Simulation summary

formula; symmetry; functional; result; experiment
Co7Fe; Im-3m; revTPSS; "density 9.07 g/cm³; states at Fermi level 1.12 per eV per atom"; -
B2O6Rb3Y; Pnnm; r2SCAN+rVV10; "density 4.16 g/cm³; energy above competing phases -15 meV/atom; cohesive energy 5.74 eV/atom"; -
Ca2O8Sn3; C2/m; r²SCAN; "density 5.20 g/cm³; energy above competing phases 17 meV/atom; cohesive energy 5.16 eV/atom"; -
LuAgTe2; P3m1; r²SCAN; "density 7.22 g/cm³; energy above competing phases 28 meV/atom; cohesive energy 3.92 eV/atom"; density = 8.06 g/cm³ (trigonal, CuScS2 type, X-ray)
ErMn4Si4Zr; P4/mmm; r²SCAN; "density 6.57 g/cm³; energy above competing phases 5 meV/atom; states at Fermi level 0.33 per eV per atom"; -
Co3Si2Zr; C2/m; r²SCAN; "density 7.00 g/cm³; energy above competing phases 27 meV/atom; cohesive energy 5.46 eV/atom; states at Fermi level 0.38 per eV per atom"; -
Bi3Te2S; P-3m1; vdW-DF-cx; "density 8.06 g/cm³; energy above competing phases 5 meV/atom; states at Fermi level 0.04 per eV per atom"; density = 8.03 g/cm³ (sulphotsumoite, from X-ray cell)
Ba3SrNb2O9; P-3m1; r²SCAN; "density 5.86 g/cm³; energy above competing phases 8 meV/atom; cohesive energy 6.25 eV/atom"; -
Ca3Pt4Al7; C2/m; r²SCAN; "density 7.02 g/cm³; energy above competing phases 48 meV/atom; cohesive energy 4.80 eV/atom; states at Fermi level 0.36 per eV per atom"; -
GdTlZn; P6_3/mmc; r²SCAN; "density 10.16 g/cm³; energy above competing phases 40 meV/atom; cohesive energy 2.91 eV/atom; states at Fermi level 0.45 per eV per atom"; -
SrNi3Ge2; P63/mmc; r²SCAN; "density 6.83 g/cm³; energy above competing phases 4 meV/atom; cohesive energy 4.37 eV/atom; states at Fermi level 0.43 per eV per atom"; -
Mg4Nb2O9; P-3c1; r²SCAN; "density 4.41 g/cm³; energy above competing phases -15 meV/atom; cohesive energy 6.01 eV/atom"; -
β-C2O4Rb2; -; r²SCAN; "density 3.35 g/cm³; energy above competing phases 29 meV/atom; cohesive energy 5.18 eV/atom"; -
double perovskite Ba2MgO6W; -; r²SCAN; "density 7.21 g/cm³; energy above competing phases -54 meV/atom; cohesive energy 6.08 eV/atom"; -
SbSe2; C2/m; rev-vdW-DF2; "density 5.70 g/cm³; energy above competing phases 2 meV/atom"; -
B33 NiZr; -; r²SCAN; "density 7.53 g/cm³; energy above competing phases -69 meV/atom; cohesive energy 5.61 eV/atom; states at Fermi level 0.49 per eV per atom"; cohesive energy = 5.88 eV per atom (B33 (CrB type))